We ran ωB97M-V//r2SCAN+rVV10 on the reaction Zr(CF3COO)3* + F* + CF3COOH(g) → Zr(CF3COO)4* + HF(g) at a top Zr atom (originally bonded to 6 F; already out on the surface, 6.4 Å from its lattice site) on F-terminated m-ZrO₂(1̄11) (18.0 F nm⁻²) (after surface restructuring, in a cell of 1.33 nm²) (remark: not checked against measurements; crowded by its periodic images; includes a rearrangement of the surface; the surface has many rebuilt forms, and lower ones may exist; the surface is metastable, as it has a lower form) and found that its reaction energy of the ligand's uptake is -0.63 eV.